Computed values

Calculations on Al5Ni3Ru2 (Cmmm, No. 65) with PBEsol+DMFT yield a largest screened d-shell local moment in the paramagnetic phase of 0.102 μ_B, a largest instantaneous d-shell magnetic moment of 1.347 μ_B and a quasiparticle mass renormalisation of 1.202.
With SOGGA, we obtain for a sheet of Hf2ZrTiSe8 (P2) (1 layer) an electron affinity χ of 5.20 eV.
With EAM (force field), we obtain for TaW2Mo (Immm) (remark: without LO-TO splitting) a highest-frequency Γ mode without LO–TO splitting of 239 1/cm.
With PBEsol+DMFT, we obtain for CuF2O2PbSr (Cmcm, No. 63) a largest screened d-shell local moment in the paramagnetic phase of 0.762 μ_B and a largest instantaneous d-shell magnetic moment of 0.909 μ_B.
With HSE06 hybrid DFT, we obtain for the (11-20) Ge3Se3SnTe surface (R3m, No. 160) (slab thickness = 6.1 Å) an average nearest-neighbor distance of 2.534 Å, a slab thickness between the outermost nuclei of 4.239 Å and a minimum interatomic distance of 2.320 Å.
Calculations on the (010) surface of Si3CSn2 (Cm) (3.8 Å film) with HSE06 hybrid DFT yield an ionization potential of 5.09 eV.
With HSE06 hybrid DFT, we obtain for a sheet of YFBr2 an electron affinity χ of 3.25 eV.
With TASK, we obtain for the (1 0 0) ordered In0.4Al0.6P surface (C2, No. 5) (slab thickness = 17.8 Å) an electron affinity χ of 3.10 eV.
With GW (G0W0 from r2SCAN), we obtain for K2NiF4-type Ba2O4Sn a calculated maximum bandgap in the neighbourhood of the Fermi energy of 4.720 eV and a calculated E_LUMO − E_HOMO of 4.720 eV.
Calculations on the point defect I_Te in Pd5ScTe (P4/mmm, No. 123) (1 of 4 replaced) with DFT-LDA yield a D(E) averaged from about 0.4 eV below to about 0.4 eV above EF of 0.425 states/eV per atom.
With r2SCAN+SOC, we obtain for the (1 0 0) GaHfTiZn surface (I-4m2, No. 119) (slab thickness = 6.2 Å) a D(E) averaged from about 0.2 eV below to about 0.2 eV above EF of 1.064 states/eV per atom.
With AM05+U+SOC, we obtain for the point defect Ce_Y in zircon-type O4VY (1 of 6 replaced) a total magnetization of the cell of 0.932 μ_B, a highest spin magnetic moment among all atomic sites of 0.888 μ_B and a magnitude of the largest atomic orbital magnetic moment of 0.863 μ_B.